Compound & Space group & Case & Method & Remark & m$_e$* [m0] \\
\hline
Al$_2$InP$_3$ & Cc, monoclinic & - & WC & - & 0.33 \\
TlCl$_2$Br & Cm, monoclinic & - & GLLB-SC & - & 0.65 \\
ordered Ga$_{0.4}$Al$_{0.6}$As$_{0.8}$Sb$_{0.2}$ & Imm2, orthorhombic & - & r2SCAN-L & - & 0.10 \\
LiCd2GaTe4 & I-42m & - & PBEsol+D3(BJ) & - & 0.13 \\
trigonal Rb2KNb3O9 (rubidium potassium niobium oxide) & P3m1 & - & r2SCAN & - & 1.09 \\
PtS$_2$ & R$\bar{3}$m, rhombohedral & atomically thin sheet, N = 3 layers & r2SCAN+D3(BJ) & doubtful & 0.36 \\
Au$_2$SnF$_8$ & P$\bar{1}$, triclinic & - & r2SCAN+D3(BJ)-ATM & doubtful & 3.66 \\
MnInI$_3$ & C2/m, monoclinic & - & PBEsol & not the ground state; doubtful & 2.53 \\
HfSc$_2$O$_5$ & Cmcm, orthorhombic & - & r2SCAN & - & 3.48 \\
rhombohedral Cs4ZnAs2 (cesium zinc arsenide) & R-3m & - & r2SCAN+SOC & - & 0.29 \\
ordered Mg$_{0.375}$Zn$_{0.5}$Cd$_{0.125}$S$_{0.25}$Se$_{0.25}$Te$_{0.5}$ & P1, triclinic & - & r2SCAN & - & 0.16 \\
ordered W$_{0.5}$Mo$_{0.5}$O$_3$ & Pm, monoclinic & - & LDA & doubtful & 0.77 \\
Mo$_2$CaO$_6$ & C2/m, monoclinic & - & PBEsol & doubtful: the gap is so narrow that the bands may be inverted & 1.60 \\
CaH2PbO2Br2 & Cm & - & r2SCAN & - & 0.57 \\
VTaCs$_2$Cl$_{12}$ & P2/m, monoclinic & - & r2SCAN & doubtful & 3.29 \\
ordered NaSe$_{0.25}$S$_{0.75}$ & P3m1, trigonal & - & HSE06 & - & 0.49 \\